Computed values

formula	symmetry	system	functional	ionization energy [eV]	measured
ordered Cd0.5Zn0.5S0.5Se0.5	R3m	(11-20) surface, thickness t = 4.1 Å	PBE0@PBE	7.0	-
WZ AlAs	-	(10-10) surface, thickness t = 10.4 Å	HSE03	5.7	AlAs (F-43m): ionisation energy = 6 eV
ordered NbAs0.5P0.5	Imm2	(010) surface, thickness t = 3.4 Å	GGA-PBE	4.9	-
zinc-blende MgSe	-	(110) surface, thickness t = 10.5 Å	GGA-PBEsol	6.2	-